Simulation summary

With RPBE//r2SCAN+rVV10, we obtain for the clean InP(110) surface after uptake of 2.7 H atoms/nm² (surface unit cell of 1.47 nm²) (remark: r2SCAN+rVV10 missed its lab check on level shifts) a change in the vacuum level from the unmodified surface, with potentials aligned deep in the slab of -0.05 eV.

Calculations on atomic F adsorbed on bare Ru(10-10) (coverage 1.09 per nm²) with vdW-DF2 (remark: the same calculation in r2SCAN+rVV10 missed its lab check) yield an adsorbate binding energy E_b (more negative = stronger binding) of -4.25 eV and an E_ads (vs. ½ F₂) of -3.34 eV.